| compound | space group | case | functional | result |
|---|---|---|---|---|
| CuAl2 (copper dialuminide) | I4/mcm, #140 | interstitial O paired with Cl sitting off-centre in the Al vacancy, θ phase structure, 96-site supercell, 2.93 Å apart, sharing 2 host neighbours, Cl beside 3 Al and 2 Cu, O beside 4 Al | r²SCAN | minimum O-Al distance 1.89 Å |
| NiAl | Pm-3m | Cu-O pair (Cu on Ni's site and O off-centre on a vacant Ni site), CsCl type structure, 108-site supercell, 5.71 Å apart, on lattice sites 4.96 Å apart, sharing no host neighbours, O beside 4 Al and 1 Ni | r²SCAN | minimum O-Al distance 1.97 Å; off-centre shift of oxygen relative to its lattice site 1.17 Å |